{"compound": "ordered W0.5Mo0.5O3", "system": "2D slab", "method": "HSE06 hybrid DFT", "computed direct gap Eg,dir [eV]": 3.498}